RPA@r2SCAN on r2SCAN+rVV10 geometries predicts that layered hexagonal GaN, held flat (stress-free) (remark: not checked against measurements) has an E − Ewz of 488.3 meV per formula unit. r2SCAN+rVV10 gives the etch step (*Si)(*SiF)2SiF + F(g) → (*SiF)2SiF2 + *Si• (F• breaking the Si-Si back bond) on Si(110) with a full layer of F, one on each top Si atom (1.25 nm² cell) a reaction ZPE change, ΔZPE_rxn (product minus separated reactants) of 0.06 eV. HSE06 gives the F-N pair (F_O–N_O) in beta-gallia (space group C2/m) (charge +1, spin 1/2, on the O site with 3 Ga at a mean 1.91 Å and the O site with 3 Ga at a mean 1.87 Å, about C1 symmetry, nucleus: F with 2 Ga at 1.92 to 2.17 Å, part of the defect, 2.89 Å from the atom with the most spin) (remark: in a test radical the isotropic part was over 25% off the all-electron value) a smallest-magnitude principal value of the ¹⁹F hyperfine tensor of 8.99 MHz, a ¹⁹F principal hyperfine coupling constant (intermediate in magnitude) of -9.56 MHz, a largest-magnitude principal value of the ¹⁹F hyperfine tensor of -9.93 MHz and a core-polarisation correction to a_iso(¹⁹F) of -2.23 MHz. transition-state theory on optB88-vdW//r2SCAN+rVV10 predicts that the reaction O-H* + SiMe(NMe2)3 → O-SiMe(NMe2)2* + HNMe2 (SiMe(NMe2)3 = tris(dimethylamino)(methyl)silane) on amorphous SiO2 with 4.1 OH per nm² (1.45 nm² cell, gas at 10 Pa) (remark: r2SCAN+rVV10 missed its lab check on sticking probabilities; one patch of a glass that a learned potential made; the slab has a lower form) has a common logarithm of the net per-site reaction rate in s⁻¹ at 150 °C, competition from other reactions ignored of 2.4, a common logarithm of the net per-site reaction rate in s⁻¹ at 250 °C, competition from other reactions ignored of 1.4, a common logarithm of the net per-site reaction rate in s⁻¹ at 350 °C, competition from other reactions ignored of 0.5 and a common logarithm of the net per-site reaction rate in s⁻¹ at 450 °C, competition from other reactions ignored of -0.1. r2SCAN+rVV10 predicts that the reaction C2H5* + H2O → C2H6 + OH* at a full inhibitor layer of iodoethane (bound by EtI → C2H5* + I*; 2.7 per nm²) on bare Cu(111) (1.48 nm² cell) (remark: this method missed its lab check on layers' densities and losses) has a transition-state energy relative to the adsorbed state of 0.58 eV, an ETS relative to the separated reactants of 0.40 eV, an E(adsorbed products) − E(separated reactants) of -1.25 eV, a reaction energy from the separated reactants to the separated products of -0.87 eV and a byproduct desorption energy, E_des of 0.38 eV. r2SCAN gives the Σ3 (112)[1-10] symmetric tilt CSL boundary in CsCl-type RuAl with Ru substituted by Si (one solute atom per 0.87 nm²) (remark: not checked against measurements; the host has moments that may be an artifact) an energy change on moving the solute from a substitutional site in bulk RuAl to the most stable segregation site of -0.85 eV. PBEsol on HSE06 geometries predicts that the Zn-H pair (Zn_In–H_i) in c-indium sesquioxide (charge +1, spin 1/2, on the In site with 6 O at a mean 2.19 Å, about C1 symmetry, nucleus: Zn with 4 O at 1.97 to 2.12 Å, part of the defect, 2.61 Å from the atom with the most spin) (remark: the isotropic part lacks core polarization) has a ⁶⁷Zn isotropic hyperfine interaction A_iso of -14.7 MHz and an axial component (A∥ − A_iso)/2 of the ⁶⁷Zn hyperfine tensor of 3.04 MHz. r2SCAN + SOC + Boltzmann transport with a constant mean free path gives La2NiGa10 intermetallic (space group I4/mmm) (r2SCAN structure) (remark: the same calculation in r2SCAN missed its lab check; a component's sign depends on the scattering that is assumed; so anisotropic that a polycrystal's value can lie far from the mean) an ordinary RH (B ∥ a, B → 0, 295 K) of 15.9 ×10⁻¹⁰ m³/C, an initial slope dρ_H/dB of the ordinary Hall resistivity at 295 K for B ∥ c (negative if electron-like) of -0.569 ×10⁻¹⁰ m³/C and a direction-averaged ordinary low-field Hall coefficient RH at 295 K (negative for electrons) of 10.4 ×10⁻¹⁰ m³/C. r2SCAN + transition-state theory with r2SCAN vibrations predicts that interstitial Ca in CaSi2 (space group R-3m) (remark: this method missed its lab check on diffusion in compounds) has a log10 D_defect (cm²/s) at 300 °C, in-plane (⊥ c) of -8.5. r2SCAN+rVV10//rev-vdW-DF2 predicts that an adlayer of atomic F on Si-terminated NbSi2(10-12) (1.53 nm² cell) (remark: not checked against measurements; the surface itself rearranges) has an integral formation energy per adsorbate at 7.8 nm⁻², referred to gaseous F2 of -4.25 eV, an integral formation energy per adsorbate at 9.8 nm⁻², referred to gaseous F2 of -4.20 eV, an integral formation energy per adsorbate at 11.7 nm⁻², referred to gaseous F2 of -4.18 eV and an integral formation energy per adsorbate at 13.7 nm⁻², referred to gaseous F2 of -4.15 eV. HSE06 on r2SCAN geometries gives a Ga atom (bonded to 4 O; 3.48 Å from the defect) at an O vacancy (charge 0; the missing O was bonded to 3 In; nearest metals In at 1.7 Å, In at 1.9 Å, In at 2.6 Å, Ga at 3.4 Å and Ga at 3.5 Å) in amorphous In-Ga oxide (In:Ga = 1:1) (remark: such values missed their lab check; a learned potential made the glass) a ⁷¹Ga QCC (C_Q) of 25.6 MHz. ωB97M-V//r2SCAN+rVV10 gives AlMe3 adsorbed on AlN(0001), with NH2 on three in four of the top Al atoms and NH3 on the rest (coverage 1.00 per nm², intact) (remark: not checked against measurements; the slab has an unscreened polarization field; counts from the monomer, though the vapour can be largely dimers) an adsorption energy, negative when adsorption is favourable of -1.17 eV. transition-state theory on r2SCAN+rVV10 gives the reaction H* + H* → H2(g) (recombinative desorption) with one atom from each of two neighbouring top atoms that aren't dimerised (GeH-H and GeH-H) on hydrogen-terminated Ge(001)-2×1 surface, in-plane strain +1.5% (positive = tensile) (2.64 nm² cell) (remark: this method missed its lab check on barriers; a lower path may exist) a log10 k (k in s⁻¹) at 300 °C of -2.3, a log10 k (k in s⁻¹) at 400 °C of 0.3 and a log10 k (k in s⁻¹) at 500 °C of 2.3. harmonic transition-state theory on rev-vdW-DF2 gives Ta(NH)F2* dissociation to Ta(NH)F* + F* over ε-TaN(10-11) with N termination (remark: this method missed its lab check on barriers; an earlier saddle may be higher) a log₁₀ of the forward rate constant kf (s⁻¹) at 200 °C of 6.5, a log₁₀ of the forward rate constant kf (s⁻¹) at 300 °C of 7.7, a log₁₀ of the forward rate constant kf (s⁻¹) at 400 °C of 8.5 and a log10(k_rev/s⁻¹) at 300 °C, per site at unit coverages of 5.5. scalar-relativistic PBE0 predicts that a neutral Tc atom interacting with a neutral Hg atom in vacuum (lowest electronic state found, relative to the separate atoms) (remark: not checked against measurements) has an E_int at R = 2.6 Å of -0.233 eV. one-shot HSE06 on r2SCAN+rVV10 orbitals and geometries gives a free-standing (111) film of 5 cation layers cut from polar orthorhombic (Pca21) Hf0.5Zr0.5O2 (polar axis c, Hf and Zr in alternate planes, with 4 × (O replaced by NH) on each face per 45 Å² cell) (remark: not checked against measurements; sensitive to the arrangement of H) an ionization energy shift with respect to the bare film (referenced to the bulk band edge, average of both faces) of -1.68 eV. r2SCAN-D4/SMD//B3LYP-D4 gives the aqueous reaction HF + H9FN6Si4 (SMILES F[Si]12N[SiH]3N[SiH](N[SiH](N3)N1)N2) → H10F2N6Si4 (SMILES N[SiH]1N[SiH]2N[SiH](N1)N[Si](F)(F)N2) (undissociated molecules at 1 mol/L in pure water, no explicit solvent) (remark: checked against only a few measurements; the continuum hydrates HF too weakly) a ΔG of reaction (25 °C) of -142.4 kJ/mol. r2SCAN-D4//ωB97X-D3(BJ) gives the gas-phase dissociative electron attachment e⁻ + Si(OMe)3(StBu) → Si(OMe)2(StBu) + OCH3⁻ (remark: not checked against measurements) a thermodynamic energy threshold E_thr at 0 K of 3.42 eV. PBE0-D3(BJ)//ωB97X-D3(BJ) gives gaseous VOCl⁻ (quartet, anion of: chlorooxovanadium) (remark: the doublet is spin-contaminated, so the true gap may differ much) an Eel(doublet) − Eel(quartet) of 0.58 eV. ωB97M-V/SMD//B3LYP-D4 with no outer waters gives the solution-phase equilibrium C2H3N3 + [Cu(C2H3N3)(H2O)5]²⁺ ⇌ [Cu(C2H3N3)2(H2O)3]²⁺ + 2 H2O (solvent: water) (ligand, in any protonation state: 1,2,4-triazole) (remark: this method missed its lab check; the method's mean absolute error on like measurements is 8.1 log units) a log K for binding at 25 °C of 2.2 and a standard molar Gibbs energy of reaction at 25 °C of -12.8 kJ/mol. B2GP-PLYP-D3(BJ)//ωB97X-D3(BJ) gives gaseous PHCl (name: chlorohydridophosphorus) (remark: not checked against measurements) a first vertical ionization energy of 9.18 eV, an adiabatic ionization energy of 9.07 eV, an electron affinity at the fixed neutral geometry of 1.19 eV, an electron affinity E(optimized neutral) − E(optimized anion) of 1.36 eV and a vertical detachment energy of the anion of 1.46 eV. HSE06 on r2SCAN+rVV10 geometries predicts that antipolar orthorhombic (Pbca) Hf0.5Zr0.5O2 with Y on 9.38% of the cation sites and P on 9.38% of the cation sites (stress-free, one quasi-random Hf13Zr13Y3P3O64 cell) (remark: not checked against measurements; a more distorted form of the stress-free monoclinic phase is lower) has an energy referenced to the monoclinic P2_1/c phase of 53.5 meV per formula unit. a collision-limit estimate on ωB97M(2)//PBE0-D3(BJ) gives the gas-phase reaction Ga(iPr-amd)3 → Ga(iPr-amd)2 + iPr-amd (iPr-amd: N,N'-diisopropylacetamidinato) (remark: not checked against measurements) an upper limit of log10 k∞ (k∞ in s⁻¹) at 200 °C of -18.0, an upper limit of log10 k∞ (k∞ in s⁻¹) at 300 °C of -11.0 and an upper limit of log10 k∞ (k∞ in s⁻¹) at 400 °C of -6.0. HSE06 on r2SCAN geometries predicts that a Zn atom (neighbours O at 1.90, 1.96, 2.01 and 2.10 Å; nearest metal Ga at 2.95 Å; 2.63 Å from the defect) at interstitial H (charge +1; as a hydroxyl; nearest metals Zn at 2.4 Å, Zn at 2.6 Å, Zn at 2.6 Å, Zn at 3.0 Å and Ga at 3.0 Å) in amorphous Ga-Zn-O with Ga:Zn = 1:5 (remark: such values missed their lab check; a learned potential made the glass) has a ⁶⁷Zn quadrupolar coupling constant C_Q of 22.1 MHz and a quadrupole asymmetry parameter η of 0.88.